{"compound": "Ir5Co7", "space_group": "P3m1", "method": "AM05", "remark": "not the ground state", "magnetization M [μ_B/atom]": 0.97}
{"compound": "Ti3Cr2C2N3", "space_group": "I4mm", "system": "at 8 GPa", "method": "r²SCAN", "magnetization M [μ_B/atom]": 0.50}
{"compound": "CaCrMnP₂", "space_group": "#119", "method": "MS-PBEl", "magnetization M [μ_B/atom]": 0.71}
{"compound": "Co4Si", "space_group": "I4/m", "system": "spins 120° spiral", "method": "WC", "magnetization M [μ_B/atom]": 0.00}
{"compound": "Sb₂CrO₂S₃", "space_group": "#139", "system": "ferromagnetic (001) planes stacked antiferromagnetically", "method": "HISS", "magnetization M [μ_B/atom]": 0.00}
{"compound": "A-cerous oxide", "system": "(11-20) in-plane biaxial strain of -1.5%", "method": "r²SCAN", "magnetization M [μ_B/atom]": 0.40}
{"compound": "NbNi₇", "space_group": "#225", "system": "lattice parameters set to NbRh₇ values", "method": "DFT-LDA", "magnetization M [μ_B/atom]": 0.24}
{"compound": "Ti₄CoCu₈Al₃", "space_group": "#123", "system": "at 16 gigapascals", "method": "optB88-vdW", "magnetization M [μ_B/atom]": 0.19}
{"compound": "FrKMnF₅", "space_group": "#47", "system": "applied [001]–[100] shear of +3.6%", "method": "AK13", "magnetization M [μ_B/atom]": 0.00}
{"compound": "Fe₂Ga₂O₅", "space_group": "#164", "system": "ferromagnetic (11-20) planes stacked antiferromagnetically", "method": "DFT-LDA", "magnetization M [μ_B/atom]": 0.00}
{"compound": "V₂Sn₂S₅Se₃", "space_group": "#6", "method": "HLE17", "magnetization M [μ_B/atom]": 0.18}
{"compound": "SrCoNiP₂", "space_group": "#22", "system": "chemically ordered, F222", "method": "SCAN+rVV10", "magnetization M [μ_B/atom]": 0.21}
{"compound": "V4O9", "space_group": "Pnma", "system": "+1% uniaxial strain along [010]", "method": "DFT-LDA", "magnetization M [μ_B/atom]": 0.13}
{"compound": "CoMn", "space_group": "#123", "method": "HSE", "magnetization M [μ_B/atom]": 0.89}
{"compound": "Fe₃PtPd₄", "space_group": "#47", "system": "lattice parameters set to Fe₃PtNi₄ values", "method": "GGA-PBEsol", "magnetization M [μ_B/atom]": 1.23}
{"compound": "HfZrVSe₆", "space_group": "#156", "method": "GGA-PBEsol", "magnetization M [μ_B/atom]": 0.21}
{"compound": "Co₂Ni₉As", "space_group": "#123", "system": "(001) plane strained biaxially by -2.4%, remaining dimensions unchanged", "method": "r²SCAN", "magnetization M [μ_B/atom]": 0.74}
{"compound": "V₈Ru₃Pd", "space_group": "#123", "method": "r²SCAN", "magnetization M [μ_B/atom]": 0.18}
{"compound": "TiCo₈", "space_group": "#139", "system": "uniaxially strained by -2.4% along [001]", "method": "GGA-PBEsol", "magnetization M [μ_B/atom]": 1.15}
{"compound": "GdNiBi₂", "space_group": "#129", "method": "EV93", "magnetization M [μ_B/atom]": 1.75}
{"compound": "Mn₄Ru₈SbAs₃", "space_group": "#221", "system": "[001] axis strained by -2.25%, remaining dimensions unchanged", "method": "GGA-PBEsol", "magnetization M [μ_B/atom]": 0.99}
{"compound": "Ba2CoPtN", "space_group": "P4/mmm", "system": "at 4 GPa", "method": "HSE", "magnetization M [μ_B/atom]": 0.00}
{"compound": "O", "space_group": "P41212", "system": "at 4 GPa", "method": "rVV10+SOC", "magnetization M [μ_B/atom]": 1.00}
{"compound": "FePt₂Ag", "space_group": "#123", "system": "lattice parameters set to FePt₂Zn values", "method": "DFT-LDA", "magnetization M [μ_B/atom]": 0.85}
{"compound": "Co5Ru4", "space_group": "I4/mmm", "system": "on the lattice of Co5Pt4", "method": "MS-B86bl", "magnetization M [μ_B/atom]": 1.22}
{"compound": "NbMo₂CrN₂", "space_group": "#99", "method": "PBEsol+SOC", "magnetization M [μ_B/atom]": 0.29}
{"compound": "SrCoGaO₆", "space_group": "#162", "method": "r²SCAN", "remark": "doubtful: two programs disagree under PBEsol", "magnetization M [μ_B/atom]": 0.25}
{"compound": "Sc₂IrCo", "space_group": "#123", "method": "WC", "magnetization M [μ_B/atom]": 0.06}
{"compound": "LaGdNi₄Ga₂", "space_group": "#187", "method": "GGA-PBEsol", "magnetization M [μ_B/atom]": 0.88}
{"compound": "Fe₃Co₂Ni", "space_group": "#164", "method": "r²SCAN", "magnetization M [μ_B/atom]": 2.24}
{"compound": "V₃GaC", "space_group": "#221", "method": "r2SCAN+SOC", "magnetization M [μ_B/atom]": 0.62}
{"compound": "Nb₂Co₇", "space_group": "#12", "system": "at 10 gigapascals", "method": "GGA-PBEsol", "magnetization M [μ_B/atom]": 0.50}